Calculated properties

HSE06 gives substitutional phosphorus on the nitrogen site (PN) in cubic La6NOSn2 (No. 225) (1 in 4) (remark: doubtful) a ΔE_sub of 1.21 eV.
BEEF-vdW predicts that monoclinic ordered Ga0.5Al0.5BP2 (No. 8) has a computed bandgap energy of 0.90 eV.
r2SCAN predicts that substitutional titanium on the scandium site (TiSc) in tetragonal Rh2ScZr (No. 123) (1 in 8) has a ΔE_sub of 0.81 eV.
r2SCAN predicts that Si3C2Ge (Cm) has a volume of 13.7 A^3/atom.
HSE06 gives a slab cut parallel to the (11-20) plane of La2Zn2Zr3 (about 8 Å thick (on the ordered crystal's own axes), with Y for the outermost La) an E_vac − E_F of 3.59 eV.
r²SCAN+SOC gives Ni substituting for Pt (next to 6 Cu, 2 In and 4 Pt) in Pt3Cu2In (C2/m) (1 in 18) a density of states within about 0.4 eV of the Fermi energy of 0.420 states/eV per atom.
LDA predicts that monoclinic ordered Cu2Zn0.5Cd0.5GeTe4 (No. 5) (remark: doubtful: it includes the strain energy of another functional's geometry) has an alloy formation enthalpy from the C2 parent compounds Cu2CdGeTe4 and Cu2ZnGeTe4 of 2.437 meV/atom.
r²SCAN+D3(BJ) predicts that trigonal S4Te2Zr3 (No. 156) has an a-axis length of 3.764 Å and a unit-cell edge length c of 18.59 Å.
PET-OMat-S (machine-learned potential) predicts that substitutional gold on the platinum site (AuPt) in orthorhombic GePtSc (No. 62) (1 in 8) has a ΔE_sub of 1.07 eV.
HSE12s predicts that the (10-10) hexagonal Al3Cu2PtZr3 surface (No. 189) (11.4 Å film) has a density of states within about 0.2 eV of the Fermi energy of 0.416 states/eV per atom.
BEEF-vdW predicts that tetragonal InMg5Rh4 (No. 123) has a density of states within about 0.4 eV of the Fermi energy of 0.523 states/eV per atom.
HSEsol predicts that the (10-11) trigonal Cr2Mn3V4 surface (No. 164) (12.6 Å film) (remark: doubtful: it includes the strain energy of another functional's geometry) has a surface energy of 3.71 J m-2.